DFT results

[rev-vdW-DF2] the reaction CH4* → CH3* + H* on Co/Si-terminated CoSi(100) precovered with 6.8 CH3 per nm², 1.17 nm² cell: C–H distance in the transition state, breaking bond = 1.66 Å, magnitude of the TS imaginary frequency with the slab atoms held fixed = 892 cm-1, q_ads(TS), net Bader charge = -0.24 e, ΔE_ZPE‡ for the forward reaction = -0.09 eV
[r2SCAN on PBEsol geometries] NiAl in Pm-3m, randomly placed Si atoms on Al sites, 6.1 per 100 lattice sites, or 12% of the Al sites: DOS at EF = 0.36 states/(eV atom)
[DFT-PBEsol] (Ga, Sb) co-doped rutile TiO₂ with 1 Ga and 1 Sb on Ti sites in 16 formula units, lowest arrangement found, stress-free, space group Fmm2, the ideal rutile cell's axes a ≤ b, single domain at 0 K and fixed strain (remark: the same calculation in r2SCAN+rVV10 missed its lab check; the cell is polar, so this may be a frozen ferroelectric's response; its symmetry isn't settled; undoped rutile TiO2 comes out much too soft): dielectric constant along b between fields of ±1 MV/cm = 208, change in polarization along b on applying 1 MV/cm = 18.31 μC/cm2, stored energy density at 1 MV/cm along the b axis = 5.84 J/cm³
[DD-PBE0 on HSE06 geometries] ZrSiO4 in I41/amd, F on O's site next to P on Si's site, charge +1, spin 1/2, about Cs symmetry, nucleus: O with 1 Si at 1.65 Å and 2 Zr at 2.18 to 2.25 Å, 2.57 Å from the atom with the most spin (remark: this charge is never the stable one): isotropic ¹⁷O hyperfine constant A_iso = -35.7 MHz, anisotropic ¹⁷O hyperfine coupling constant b (A∥ = a + 2b) = -9.97 MHz, ¹⁷O CQ = 3.07 MHz, atomic spin population (Voronoi partitioning) = 0.066 electrons
[RPBE] a single Mn adatom on Ru(0001) under 3% of biaxial tension (remark: not checked against measurements): lowest hopping diffusion barrier = 0.193 eV
[hybrid DFT (HSE06)] substitutional N on the O site near the interface of SiO₂ on the polar faces of Al₀.₂₅Ga₀.₇₅N, 1.2 Å into the amorphous SiO2 from interface 2, the N face, (000-1), of Al0.25Ga0.75N against SiO2, at a site bonded to 2 Si (remark: one site in one model): net spin polarization N↑ − N↓ in charge state 0 = 1 μB, closest-neighbor bond length of the N atom, to Si, charge state 0 = 1.732 Å, partial charge of the nitrogen atom from intrinsic atomic orbitals, charge state 0 = -1.11 e, Hirshfeld spin on the main spin-bearing atom, N, q = 0 = 0.69 μB
[DFT (r2SCAN)] coherent Ir(111)/Ru(0001) interface doped with Mo, substituting for Ir 1.1 Å from the interface plane, one solute atom per 0.77 nm², matched at 1:1 surface cells, rotated by 0°, Ru strained by 0.5% and 0.5% (remark: not checked against measurements; an idealized interface, with no sites tried inside the Ru): solute binding energy relative to a substitutional site in bulk Ir, negative if bound = 0.43 eV
[rev-vdW-DF2//r2SCAN+rVV10] Cl-covered Au(111) at a coverage of 10.3 Cl atoms/nm², starting from the clean surface, reaction HCl(g) → Cl(surface) + 1/2 H2(g), 0.87 nm² cell (remark: r2SCAN+rVV10 missed its lab check; a rebuilt layer, which a real surface needn't reach): average ΔE of reaction over the coverage range from zero to the present coverage = 0.04 eV
[ωB97M-V/C-PCM//B3LYP-D4] neutral Sc–O bond hydrolysis in Sc(OH)₂(H₂O)–OSc(OH)₂(H₂O) (Sc₂O₃ cluster model) in water, 3 further explicit waters, in pure water, hydrolysis (remark: this method missed its lab check; the change with temperature is unreliable; the metal has fewer neighbors than in many solids, so may react far more easily than its film; the metal may hold too few waters; ωB97M-V's barriers on metals are below measured ones; forms with a further bridge, which can be much lower, were left out): log10(k_Eyring/s⁻¹) per bond at 80 °C in pure water = 6.9, log10(k_Eyring/s⁻¹) per bond at 160 °C in pure water = 7.8
[DFT-PBEsol] Al diffusion along the Σ3 (112)[1-10] symmetric tilt grain boundary in fcc Cu (remark: the same calculation in r2SCAN missed its lab check): energy difference between substitutional Al and the most stable state of Al there = 0.00 eV, energy of the Al_Cu–V_Cu pair relative to the most stable Al state there = 0.87 eV, relative energy of the Al interstitial or interstitialcy, referenced to the most stable Al state there = 1.32 eV
[DFT-PBEsol] 2×1-reconstructed (100) face of silicon with one hydrogen atom chemisorbed on every dimer atom, band of the antisymmetric Hf-N stretch of N bonded to two C and Hf (mixed with the rock of CH3 bonded to C; skeletal bend at N bonded to two C and Hf; one mode per cell) at the reacting site after the step Si-H* + Hf(NEt2)4 → Si-Hf(NEt2)3* + HNEt2, 1.2 nm² cell (remark: the product may have lower forms): bond length averaged over the stretching bonds = 2.012 Å
[DFT (r2SCAN)] an extra Rh atom in amorphous Ga2O3, Fermi level at mid-gap (remark: not checked against measurements; a learned potential made the glass): thermodynamically stable charge state = 2 e